Formula	Space group	Case	Functional	Remark	Activation energy of diffusion at a fixed vacancy concentration [eV]
tantalum carbide	Fm-3m, no. 225	vacancy-assisted Ni migration, substitutional on the Ta site, paired with V_Ta	RPBE on r²SCAN geometries	the same calculation in r2SCAN missed its lab check; a lower path may be missing	3.78
MoSi2	I4/mmm	Na migration by the vacancy mechanism, on Si's site, paired with a vacancy of Si	RPBE on r²SCAN geometries	the same calculation in r2SCAN missed its lab check; may not be converged with the cell's size	0.96
hafnium nitride	Fm-3m, no. 225	vacancy-assisted Ni migration, substitutional on the N site, paired with V_N	DFT-r2SCAN	this method missed its lab check	3.21
copper dialuminide	I4/mcm, no. 140	vacancy-assisted Ta migration, substitutional on the Al site, paired with V_Al	optB86b-vdW on r²SCAN geometries	the same calculation in r2SCAN missed its lab check	0.72
diniobium nitride	P-31m, no. 162	vacancy-assisted Al migration, substitutional on the Nb site, paired with V_Nb	PBEsol on r²SCAN geometries	the same calculation in r2SCAN missed its lab check	3.00
dimolybdenum nitride	I4<sub>1</sub>/amd, no. 141	vacancy-assisted Ni migration, substitutional on the Mo site, paired with V_Mo	PBEsol on r²SCAN geometries	the same calculation in r2SCAN missed its lab check; the host's order may not be its lowest; the perfect host can distort, which makes this less sure; may not be converged with the cell's size; a lower path may be missing	2.68
titanium disilicide	Fddd, no. 70	vacancy-assisted Ge migration, substituting for Si, as a complex with a vacant Si site, axes ordered a < b < c	PBEsol on r²SCAN geometries	the same calculation in r2SCAN missed its lab check	0.52